Calculated properties

Compound	Space group	Case	expt.	Functional	Remark	Electron effective mass [m_e]
tetragonal AlTaN₂O	P4mm	at 10 GPa	-	HSE06 hybrid DFT	-	0.53
monoclinic Cu₂HgSiSeS₂Te	Cm	-	-	r2SCAN meta-GGA	doubtful	0.22
anatase TiO2	I41/amd	-	electron mass = 1 m_e (anatase, smallest effective mass, slightly oxygen-deficient)	rev-vdW-DF2	-	0.58
triclinic C₁₀H₁₄N₄NiO₁₀	P-1	at 6 GPa	-	rVV10	-	3.65
K2S5	C2/m	-	-	r2SCAN meta-GGA	-	1.06
triclinic C₂₈H₁₂F₄N₄O₂S₂	P-1	at 3 GPa	-	r²SCAN+D3(BJ)	doubtful: two programs disagree under rVV10	1.31
SrMg3Ge8O20	Pm	-	-	DFT (PBEsol)	-	0.30
trigonal Rb₃Cs₃Cd₆AsP₅	P31m	-	-	r2SCAN meta-GGA	-	0.07
monoclinic B₈N₂AsP₃Sb₂	C2	-	-	LMBJ	-	0.31
tetragonal Cs₂PbF₂I₄	I4/mmm	-	-	SCAN	-	0.50
BaMg2P2O8	P-3	-	-	r2SCAN meta-GGA	-	0.53
tetragonal La₅AgSe₈	I-4	-	-	mBJ	-	1.22
rhombohedral GaS	R-3m	-	-	vdW-DF	-	0.21
rhombohedral ordered In₀.₂Al₀.₈P₀.₈Sb₀.₂	R3m	-	-	SCAN	-	0.35
orthorhombic CS₂	Cmce	at 3 GPa	-	mBEEF	-	1.01
BaCuBiS3	P21/m	-	-	r2SCAN meta-GGA	-	0.44
trigonal ordered Na₀.₅Li₀.₅ScS₂	P3m1	-	-	HSE06 hybrid DFT	-	0.79
monoclinic C₁₀H₁₀At₂N₂Pd	C2/m	-	-	rVV10	doubtful	0.37
monoclinic Te₂I	C2/m	-	-	HSE06+D3(BJ)	-	0.24
trigonal CsCdCoH₆	P312	at 3 GPa	-	vdW-DF3-opt1	-	0.99
monoclinic ScTaO₄	P2₁	-	-	r2SCAN meta-GGA	-	2.26
rhombohedral Cd₅Hg₂Te₇	R3m	-	-	HLE16	-	0.09
B7N4P3	I-4m2	-	-	GFN1-xTB (tight binding)	doubtful	2.03
ZnO	-	-	electron mass = 0.27 m_e (mean value)	r2SCAN meta-GGA	-	0.19
Sr3N2	C2/m	+1.5% uniaxial strain along [100]	-	r2SCAN meta-GGA	-	0.26
wurtzite MgTe	-	+5.4% shear strain between [1-100] and [11-20]	-	r2SCAN meta-GGA	-	0.19
Li2TlICl2	I-42m	-	-	DFT (PBEsol)	-	0.46
orthorhombic TlAlO₂	Ima2	-	-	r2SCAN meta-GGA	doubtful	0.57
GaAl4Sb5	I-4m2	-	-	mTASK	-	0.21
tetragonal Ca₄PbO₅	I4	-	-	r2SCAN meta-GGA	-	0.97
trigonal Ba₂MnZnO₂SeS	P3m1	-	-	r2SCAN meta-GGA	-	0.32
trigonal Sr₂SH₂	P-3m1	-	-	WC	-	0.59